{"compound": "Sr₂SbCl", "space_group": "P3m1", "system": "neutral vacant strontium site (6-fold site), pure-element reservoirs, 36-atom supercell", "method": "DFT (PBEsol)", "formation energy [eV]": 4.00}
{"compound": "SnGeSeTe", "space_group": "R3m", "system": "neutral hydrogen in an interstitial position, pure-element reservoirs, 28-atom supercell", "method": "DFT (PBE)", "remark": "doubtful", "formation energy [eV]": 1.22}
{"compound": "In₂GaAlN₄", "space_group": "I4̄", "system": "neutral indium-on-aluminum antisite defect, +1.5% biaxial (001) strain, 32-atom supercell, elemental reference states", "method": "DFT (PBEsol)", "formation energy [eV]": 3.25}
{"compound": "hexagonal lanthanum trichloride", "system": "neutral hydrogen in an interstitial position, 24-site supercell, μ_La at the La-rich limit", "method": "DFT (PBE)", "formation energy [eV]": 2.99}
{"compound": "Cs3P2Cl9", "space_group": "P-3m1", "system": "neutral Cs vacancy (site 2 of 2), 28-atom cell, from the pure elements", "method": "DFT-LDA", "remark": "doubtful: it includes the strain energy of another functional's geometry", "formation energy [eV]": 4.57}
{"compound": "PdSeS", "space_group": "Pca2₁", "system": "neutral vacant palladium site, pure-element reservoirs, 24-atom supercell", "method": "DFT (PBE)", "remark": "doubtful: it includes the strain energy of another functional's geometry", "formation energy [eV]": 1.26}
{"compound": "TiIrO4", "space_group": "Cmmm", "system": "neutral O vacancy (next to 2 Ir and 1 Ti), 24-atom cell, from the pure elements", "method": "r²SCAN+rVV10", "remark": "doubtful: it includes the strain energy of another functional's geometry", "formation energy [eV]": 4.05}
{"compound": "1T-platinum(IV) selenide", "system": "neutral selenium self-interstitial, 27-site supercell, μ_Pt at the Pt-rich limit", "method": "PBE+D3(BJ)", "formation energy [eV]": 3.74}
{"compound": "WMo₃S₈", "space_group": "Pmm2", "system": "neutral vacant molybdenum site (site 1 of 3), pure-element reservoirs, 24-atom supercell", "method": "PET-OMat-S+D3(BJ) (machine-learned potential)", "formation energy [eV]": 6.67}
{"compound": "ThSiS", "space_group": "I4/mmm", "system": "neutral vacant silicon site, pure-element reservoirs, 30-atom supercell", "method": "r2SCAN meta-GGA", "remark": "doubtful", "formation energy [eV]": 1.40}
{"compound": "HfZrO₄ (hafnium zirconate)", "space_group": "P2₁/m", "system": "neutral vacant oxygen site (site 3 of 4), pure-element reservoirs, 24-atom supercell", "method": "DFT (PBE)", "formation energy [eV]": 6.02}
{"compound": "Pb₂ScTaO₆ (lead scandium tantalum oxide)", "space_group": "Amm2", "system": "neutral scandium self-interstitial, pure-element reservoirs, 30-atom supercell", "method": "PET-OMat-S (machine-learned potential)", "formation energy [eV]": 0.72}
{"compound": "Ta₂W₂S₅Se₃", "space_group": "Cm", "system": "neutral sulfur-on-selenium antisite defect (site 1 of 3), pure-element reservoirs, 24-atom supercell", "method": "PET-OMat-S (machine-learned potential)", "remark": "doubtful: it includes the strain energy of another functional's geometry", "formation energy [eV]": -0.50}
{"compound": "Ga₃AlO₆", "space_group": "R3", "system": "neutral vacant oxygen site (site 2 of 2), pure-element reservoirs, 40-atom supercell", "method": "SevenNet-0 (machine-learned potential)", "formation energy [eV]": 5.36}
{"compound": "dolomite CaMgC₂O₆", "system": "neutral vacant magnesium site, pure-element reservoirs, 40-atom supercell", "method": "PBE+D3(BJ)", "remark": "doubtful: it includes the strain energy of another functional's geometry", "formation energy [eV]": 9.29}
{"compound": "InAl₂Sb₃", "space_group": "P1", "system": "neutral vacant indium site (site 2 of 2), pure-element reservoirs, 24-atom supercell", "method": "r2SCAN meta-GGA", "remark": "doubtful", "formation energy [eV]": 2.85}
{"compound": "Ba₃Hf₂SnO₉", "space_group": "P3̄m1", "system": "neutral tin-on-hafnium antisite defect, pure-element reservoirs, 30-atom supercell", "method": "DFT (PBE)", "remark": "doubtful", "formation energy [eV]": 6.03}
{"compound": "BP", "space_group": "P-6m2", "system": "neutral B-on-P antisite (site 2 of 2), 36-atom cell, P-rich", "method": "MACE-MPA-0 (machine-learned potential)", "remark": "doubtful: it includes the strain energy of another functional's geometry", "formation energy [eV]": 2.18}
{"compound": "Fe (elemental iron)", "space_group": "I4/mmm", "system": "neutral lattice vacancy, pure-element reservoirs, 32-atom supercell", "method": "DFT (PBE)", "formation energy [eV]": 2.06, "measured": "Fe (α, Im-3m): vacancy formation energy = 1.6 eV (ferromagnetic)"}
{"compound": "Sb2Se2Te", "system": "neutral Sb vacancy (next to 3 Se and 3 Te) in a sheet, under +1.5% of biaxial strain in its plane, 35-atom cell, from the pure elements", "method": "PBE+D3(BJ)", "remark": "doubtful: it includes the strain energy of another functional's geometry", "formation energy [eV]": 2.34}
{"compound": "NbTi₃O₈", "space_group": "Cmmm", "system": "neutral vacant titanium site (site 2 of 2), pure-element reservoirs, 24-atom supercell", "method": "SevenNet-0 (machine-learned potential)", "formation energy [eV]": 8.80}
{"compound": "Ag₆InSn", "space_group": "P4/mmm", "system": "neutral vacant indium site, pure-element reservoirs, 32-atom supercell", "method": "DFT (PBE)", "formation energy [eV]": 0.85}
{"compound": "Pt₃PdSi₂", "space_group": "Amm2", "system": "neutral palladium-on-platinum antisite defect (site 1 of 4), pure-element reservoirs, 36-atom supercell", "method": "PET-MAD-S 1.6 (machine-learned potential)", "formation energy [eV]": -0.05}
{"compound": "HgZnTe₂", "space_group": "P3m1", "system": "neutral mercury-on-tellurium antisite defect (next to 3 Hg and 1 Zn), pure-element reservoirs, 36-atom supercell", "method": "PBE+D4", "remark": "doubtful: it includes the strain energy of another functional's geometry", "formation energy [eV]": 1.42}
{"compound": "WMoS₂Se₂", "space_group": "Pm", "system": "neutral tungsten-on-molybdenum antisite defect (next to 1 S and 5 Se), pure-element reservoirs, 24-atom supercell", "method": "vdW-DF-cx", "remark": "doubtful: it includes the strain energy of another functional's geometry", "formation energy [eV]": 0.42}
{"compound": "rock-salt titanium(III) nitride", "space_group": "Fm3̄m", "system": "neutral vacant titanium site, 32-site supercell, μ_N at the N-rich limit", "method": "PW91", "remark": "doubtful: it includes the strain energy of another functional's geometry", "formation energy [eV]": -0.35}
{"compound": "MgMn₄O₆", "space_group": "P1̄", "system": "neutral fluorine in an interstitial position, pure-element reservoirs, 33-atom supercell", "method": "DFT (PBEsol)", "formation energy [eV]": -2.34}
{"compound": "wurtzite zinc monoxide", "system": "neutral vacant oxygen site, 36-site supercell, μ_O at the O-rich limit", "method": "DFT-LDA", "remark": "doubtful: it includes the strain energy of another functional's geometry", "formation energy [eV]": 4.68}
{"compound": "TaMoCo₄", "space_group": "F4̄3m", "system": "neutral vacant cobalt site, pure-element reservoirs, 24-atom supercell", "method": "DFT (PBEsol)", "remark": "doubtful", "formation energy [eV]": 2.00}
{"compound": "Ru2WN3", "space_group": "P3m1", "system": "neutral W vacancy (site 2 of 2), 48-atom cell, from the pure elements", "method": "r2SCAN meta-GGA", "remark": "doubtful: it includes the strain energy of another functional's geometry", "formation energy [eV]": 1.68}
{"compound": "GaAlSb2", "space_group": "R3m", "system": "neutral Sb vacancy (next to 3 Al and 1 Ga), 28-atom cell, from the pure elements", "method": "DFT-LDA", "remark": "doubtful", "formation energy [eV]": 3.31}
{"compound": "NbWSSe₃", "space_group": "P3m1", "system": "neutral vacant niobium site, pure-element reservoirs, 24-atom supercell", "method": "PET-MAD-S 1.6 (machine-learned potential)", "remark": "doubtful: it includes the strain energy of another functional's geometry", "formation energy [eV]": 5.06}